DFT results

crystal  space group  system  functional  remark  defect formation energy [eV]
AlIn₆P₂As₅  Cm, #8  neutral vacancy on the In sublattice (site 4 of 6), 42-atom cell, from the pure elements  BEEF-vdW  doubtful: it includes the strain energy of another functional's geometry  3.34
Cu₃Na₂KP₂  R3̄m, #166  neutral H in an interstitial position, 32-atom cell, from the pure elements  DFT-LDA  doubtful: it includes the strain energy of another functional's geometry  0.44
SnGa₇Ba₂  P4̄m2, #115  neutral vacancy on the Ga sublattice (site 3 of 5), 30-atom cell, from the pure elements  MACE-MPA-0 (machine-learned potential)  -  0.53
Nb₃ZrMg₄N₈  R3̄m, #166  neutral Zr on the Mg site (site 1 of 2), 32-atom cell, from the pure elements  GGA-PBEsol  -  -1.78
Sn3Ge5Se3Te5  Pm  neutral Se-on-Sn antisite (site 2 of 3), 32-atom cell, from the pure elements  optB88-vdW  doubtful: it includes the strain energy of another functional's geometry  0.91
CoSi₄  P3₁21, #152  neutral vacancy on the Si sublattice (site 3 of 3), 30-atom cell, Si-rich  HSE  doubtful: it includes the strain energy of another functional's geometry  1.67
AlIn₅As₆  Pm, #6  neutral interstitial As, 24-atom cell, from the pure elements  r2SCAN+SOC  doubtful: it includes the strain energy of another functional's geometry  2.98
ordered In₀.₈₇₅Al₀.₁₂₅Sb  Amm2, #38  neutral interstitial Al, 32-atom cell, from the pure elements  mBEEF  doubtful: it includes the strain energy of another functional's geometry  2.03
Al₃In₂PAs₄  R3m, #160  neutral vacancy on the As sublattice (next to 4 In), 40-atom cell, from the pure elements  r²SCAN  doubtful  2.54
Sn₃Ge₄Si₅  P1, #1  neutral vacancy on the Ge sublattice (site 1 of 4), 24-atom cell, from the pure elements  rev-vdW-DF2  doubtful: it includes the strain energy of another functional's geometry  0.78
CsNiBr3  P63/mmc  neutral H interstitial, 30-atom cell, from the pure elements  PET-OMat-S (machine-learned potential)  -  0.66
FeLa₂NaO₆  R3̄, #148  neutral vacancy on the La sublattice, 30-atom cell, from the pure elements  r²SCAN  -  13.25
ZnCdGeO₄  Cm, #8  neutral vacancy on the O sublattice (site 1 of 8), 28-atom cell, from the pure elements  vdW-DF-C09  doubtful: it includes the strain energy of another functional's geometry  4.25
GaIn₆N₇  Imm2, #44  neutral interstitial Ga, 28-atom cell, from the pure elements  SevenNet-0 (machine-learned potential)  -  2.73
Al₄CuNiCo₂  P4/mmm, #123  neutral H in an interstitial position, 32-atom cell, from the pure elements  DFT-LDA  doubtful: it includes the strain energy of another functional's geometry  0.17
perovskite potassium trifluoronickelate  Pm3̄m, #221  neutral vacancy on the Ni sublattice, 40-atom cell, from the pure elements  WC  doubtful: it includes the strain energy of another functional's geometry  2.06
Ag5InSn  C2/c  neutral Sn-on-In antisite, 28-atom cell, from the pure elements  HSE  doubtful: it includes the strain energy of another functional's geometry  0.31
Sc3BC3  P4/mmm  neutral C vacancy (next to 6 Sc), 28-atom cell, from the pure elements  GGA-PBEsol  -  0.44
aluminum orthoniobate (AlNbO₄)  F4̄3m, #216  neutral Al on the Nb site, 24-atom cell, from the pure elements  PET-OMat-S (machine-learned potential)  -  4.49
CoIrLaO₆  P312, #149  neutral interstitial Ir, 27-atom cell, from the pure elements  HSE  doubtful: it includes the strain energy of another functional's geometry  -1.01
Lu₅Ge₃O  P6₃/mcm, #193  neutral vacancy on the Ge sublattice, 36-atom cell, from the pure elements  HSE  doubtful: it includes the strain energy of another functional's geometry  3.79
BiCu₂LaO₂Te₂  P4mm, #99  neutral vacancy on the Te sublattice (site 2 of 2), 32-atom cell, from the pure elements  r²SCAN  -  2.70
YPd7  Fm-3m  neutral Pd vacancy (next to 10 Pd and 2 Y), 32-atom cell, Pd-rich  r²SCAN  -  1.20
CaPd2GeSi  P4/nmm  neutral Ge-on-Pd antisite (4-fold site), 40-atom cell, from the pure elements  optB88-vdW  doubtful: it includes the strain energy of another functional's geometry  1.18